{"formula": "Ti3TeS8", "sg": "R-3m", "xc": "hybrid DFT (HSE06)", "calculated band gap energy E_g of the free-standing monolayer [eV]": 1.18}
{"formula": "PrI2Cl", "sg": "Cmcm, no. 63", "xc": "hybrid DFT (HSE06)", "remark": "4f levels left out", "calculated band gap energy E_g of the free-standing monolayer [eV]": 3.80}
{"formula": "In4BrCl3", "sg": "Pmn2_1, no. 31", "xc": "hybrid DFT (HSE06)", "calculated band gap energy E_g of the free-standing monolayer [eV]": 3.53}
{"formula": "Mn2IBr3", "sg": "P-3m1, no. 164", "xc": "hybrid DFT (HSE06)", "calculated band gap energy E_g of the free-standing monolayer [eV]": 3.63}